DFT results

compound  case  functional  remark  result
thiophene adsorbed on α-cristobalite SiO2(101) with 2.4 OSiMe3 and 2.4 OH per nm²  molecularly adsorbed at 0.61 per nm²  HSE06-D3//r2SCAN+rVV10  not checked against measurements; one of several forms of this termination  adsorption energy (negative if bound) -0.58 eV
non-crystalline In–Ga–Zn oxide with [In]:[Ga]:[Zn] = 2:1:3  Ga atom (bonded to 4 O; 3.52 Å from the defect) at an O vacancy holding two H (charge +2; as one H on metal and a hydroxyl; the missing O was bonded to 1 In and 2 Zn; nearest metals Zn at 1.9 Å, In at 2.2 Å, Zn at 2.4 Å, In at 3.1 Å and Zn at 3.6 Å)  DFT-r2SCAN  such values missed their lab check; a learned potential made the glass  ⁷¹Ga QCC (C_Q) 12.6 MHz; quadrupole asymmetry parameter η 0.64
a regular Al-O bond near the interface of amorphous Al2O3 on amorphous SiO2  0.6 Å into the amorphous Al2O3 from interface 1, total charge 0, reaction: Al-O + H2O → Al-OH + H-O  DFT-r2SCAN  one path at one site in one model; the bonds that change differ from those named; an end point may not be fully relaxed; the path dips below its end; not checked against measurements  reaction energy 0.95 eV
neutral He atom interacting with a second neutral He atom in vacuum  lowest state found, referenced to the free atoms  scalar-relativistic Hartree-Fock  the same calculation in r2SCAN missed its lab check on noble gases' repulsion below 80 eV  interaction energy at a separation of 0.05 Å 923.5 eV; interaction energy at a separation of 0.07 Å 602.9 eV; interaction energy at a separation of 0.1 Å 370.1 eV; interaction energy at a separation of 0.125 Å 266.8 eV; interaction energy at a separation of 0.15 Å 201.5 eV; interaction energy at a separation of 0.2 Å 126.8 eV
gas-phase reaction SiMe3(OH) → SiMe3 + OH  -  a collision-limit estimate on CCSD(T)//PBE0-D3(BJ)  not checked against measurements  upper limit of log10 k∞ (k∞ in s⁻¹) at 200 °C -42.3; upper limit of log10 k∞ (k∞ in s⁻¹) at 300 °C -31.9; upper limit of log10 k∞ (k∞ in s⁻¹) at 400 °C -24.5
aqueous reaction with reactants H₂O₂ and GeH₂(OH)(GeH₃) and products H₂O and GeH₂(OOH)(GeH₃)  solutes in molecular (undissociated) form, 1 M in pure water, implicit solvation only  r2SCAN-D4/SMD//B3LYP-D4  checked against only a few measurements  reaction Gibbs energy ΔrG at 25 °C 4.1 kJ mol⁻¹
P42/nmc tetragonal HfO₂ containing 6.25% titanium on the metal sites  on a (111) polar-phase template at +3% epitaxial strain, in its own energetically favored orientation, one Hf₃₀Ti₂O₆₄ quasirandom configuration  HSE06 on r2SCAN+rVV10 geometries  not checked against measurements; the tetragonal cell is distorted, and is tetragonal only on average  calculated E_gap (counting any defect levels) 4.96 eV
am-InGaZnO₄  In atom (with a share of the trapped electrons; neighbours O at 2.08, 2.10 and 2.11 Å; nearest metal In at 2.95 Å; 6.15 Å from the defect) at an O vacancy holding one H (charge -1; as H on metal; the missing O was bonded to 3 In; nearest metals In at 1.9 Å, In at 2.0 Å, In at 2.2 Å, Zn at 3.0 Å and In at 3.1 Å)  HSE06 ΔSCF on r2SCAN geometries  not checked against measurements; a learned potential made the glass; it may ionize in a larger cell; metals trap two of the electrons, and in HSE06 such forms are almost never as stable as charge +1; without the cell's charged background, about 0.2 eV higher per unit of positive charge  In 3d core-level binding energy shift relative to the In average in the defect-free film -0.51 eV
α-Al₂O₃  interstitial O complexed with an interstitial H atom, charge 0, spin 1/2, about C1 symmetry, nucleus: Al with 6 O at 1.80 to 2.24 Å, 1.8 Å from the atom with the most spin  DFT-HSE06  this charge is never the stable one; the isotropic part lacks core polarization  ²⁷Al Fermi contact coupling A_iso -15.0 MHz; ²⁷Al dipolar hyperfine coupling b (A∥ = a_iso + 2b) 1.23 MHz
O* + NH₃* → OH* + NH₂* on Al-terminated θ-CuAl₂(001)  -  optB88-vdW//rev-vdW-DF2  not checked against measurements  energy of reaction with all species adsorbed separately 0.34 eV
B_Al–Sc_Al defect pair at the (112̄0) 180° domain wall in wurtzite AlN  armchair IDB, pair at (0.333, 0.667, 0) and (-0.333, 0.333, -0.5) of nonpolar parent cell, total charge 0, DW area 107 Å²/pair, moving DW kept flat  r2SCAN+rVV10  not checked against measurements  overall activation energy for the domain wall to cross the defect, easier direction 2.135 eV; Ea for domain-wall motion past the defect (overall, hard direction) 2.244 eV; pristine-wall migration barrier for the same area of wall 2.042 eV
hydroxylated monoclinic ZrO2(-111), with 4.5 bridging OH per nm²  surface Zr atom (bonded to 7 O, and to O of the adsorbate; 1.5 Å below the adsorbate-free surface's top heavy atom) beside reacted tBuCOOH (split into C5H9O2 (on Zr) and H (on O)), coverage 0.75 per nm²  PBEsol ΔSCF on r2SCAN+rVV10 geometries  its lab check passed, but had no case like this; its calibration, in a metal, may not carry over; other products may be lower; less sure for a transition metal in a compound  Zr 3d5/2 core-level binding energy (CLBE, from the surface's pre-adsorption vacuum level, aligned to one measured peak) 186.30 eV